We ran RPBE//rev-vdW-DF2 on MoO2F2 on the (110) surface of molybdenum precovered with 10.7 hydrogen atoms per nm² (1.12 nm² of surface per periodic cell) (remark: the same calculation in rev-vdW-DF2 missed its lab check on clean surfaces) and found that its binding energy to the surface (negative if bound) is -1.92 eV.
When BuNH2 adsorbed on Si(100)-(2×1), with one Cl on each dimer atom (coverage 0.85 per nm², intact) is calculated with r2SCAN+rVV10 (remark: not checked against measurements), the ΔE_ads (negative means binding) is -0.55 eV.
When 2,2,6,6-tetramethyl-3,5-heptanedione (enol) adsorbed on amorphous SiO2 with 4.1 OH per nm² (undissociated, 0.34 molecules/nm²) is calculated with RPBE-D3//r2SCAN+rVV10 (remark: the same calculation in r2SCAN+rVV10 missed its lab check; one small patch, and a learned potential made the glass; the surface is metastable, as it has a lower form), the ΔE_ads (negative means binding) is -1.17 eV.
When WCp2H2 adsorbed on hydroxylated α-Al2O3(0001), with 15.3 bridging OH per nm² (undissociated, 0.73 molecules/nm²) is calculated with r2SCAN+rVV10 (remark: not checked against measurements), the ΔE_ads (negative means binding) is -0.95 eV.
When H2O adsorbed on Ge(100)-(2×1), with one H on each dimer atom (coverage 0.78 per nm², intact) is calculated with r2SCAN+rVV10 (remark: not checked against measurements), the ΔE_ads (negative means binding) is -0.26 eV.
We ran r2SCAN+rVV10 on AlMe3 adsorbed on β-Si3N4(0001) with 6.0 OH and 6.0 NH per nm² (undissociated, 0.67 molecules/nm²) (remark: not checked against measurements; counts from the monomer, though the vapour can be largely dimers; the surface is metastable, as it has a lower form) and found that its ΔE_ads (negative means binding) is -1.18 eV.
When MoOCl3 on Si-terminated tetragonal MoSi2(112) with 12.1 preadsorbed O atoms per nm² (1.24 nm² of surface per periodic cell) is calculated with RPBE//rev-vdW-DF2 (remark: the same calculation in rev-vdW-DF2 missed its lab check on clean surfaces; the surface itself rearranges; it may split as it lands; the layer has a lower arrangement that the search missed; may include a further rebuilding of the surface), the binding energy to the surface (negative if bound) is 0.39 eV.
We ran RPBE//rev-vdW-DF2 on AlH3(N(CH3)3) adsorbed on Al-terminated RuAl(100) precovered with 1.9 tmm per nm² (1.07 nm² cell, tmm: trimethylenemethane) (remark: the same calculation in rev-vdW-DF2 missed its lab check on clean surfaces) and found that its binding energy to the surface (negative if bound) is -1.06 eV and its weakening of adsorption relative to the clean surface (positive if weaker) is 0.22 eV.